Calculated properties

Q: What does PBE give for monoclinic hafnium dioxide (remark: doubtful: it includes the strain energy of another functional's geometry)?
A: The energy relative to the Pca21 structure is -23.65 meV/atom.